{"formula": "amorphous HfO2 with 6.7 OH per nm², then modified (OH replaced by F: 0.8 per nm²)", "case": "recoil ejection of F from the surface, kick along the outward normal to the F atom, which has 1 F-Hf bond to the surface and is outermost, 1.19 nm² cell at 0 K, one trajectory after a recoil of 8.367 eV", "xc": "r2SCAN molecular dynamics", "remark": "the fragment may still share charge with the slab where its flight was stopped; a learned potential made the glass", "force pulling the F back (at 5.97 fs) [eV/Å]": 2.81, "force pulling the F back (at 12.51 fs) [eV/Å]": 2.44, "force pulling the F back (at 18.52 fs) [eV/Å]": 1.94, "force pulling the F back (at 26.44 fs) [eV/Å]": 1.43, "force pulling the F back (at 35.11 fs) [eV/Å]": 1.01, "force pulling the F back (at 42.61 fs) [eV/Å]": 0.89}